Ga6Te5Se (Cm), two-dimensional structure, number of layers: 2 by rVV10 → energy of cleavage 0.36 J m⁻²
Ti2Hf3S2Se8 (C2/m), two-dimensional structure, 1 layer thick by rVV10 → energy of cleavage 0.40 J m⁻²
Sn3S2Se4 (C2/m), sheet, 1 layer by SevenNet-0+D3(BJ) (machine-learned potential) → energy of cleavage 0.31 J m⁻²
Sn3TiS3Se5 (Pm), two-dimensional structure, 1 layer thick by r2SCAN+D3(BJ) → energy of cleavage 0.31 J m⁻²
MoWS3Se (Pmn21), two-dimensional structure, number of layers: 2 by rVV10 → energy of cleavage 0.49 J m⁻²
V3S2 (I4/mmm), two-dimensional structure, number of layers: 3 by r2SCAN+D3(BJ) → energy of cleavage 0.81 J m⁻²
Ga3In3S2Te4 (Cm), two-dimensional structure, 1 layer thick by rVV10 → energy of cleavage 0.32 J m⁻²
SrHI (P4/nmm), two-dimensional structure, number of layers: 2 by r2SCAN+D3(BJ)-ATM → energy of cleavage 0.23 J m⁻²
VSb3Se8 (R-3m), two-dimensional structure, 1 layer thick by rVV10 → energy of cleavage 0.38 J m⁻²
Zr2HfS6 (P-31m), two-dimensional structure, 1 layer thick by rev-vdW-DF2 → energy of cleavage 0.32 J m⁻²
ZrTiS2Se2 (P2/m), sheet, 2 layers by LDA → energy of cleavage 0.35 J m⁻²
HgCa2Br6 (C2/m), two-dimensional structure, number of layers: 2 by r2SCAN+D3(BJ)-ATM → energy of cleavage 0.16 J m⁻²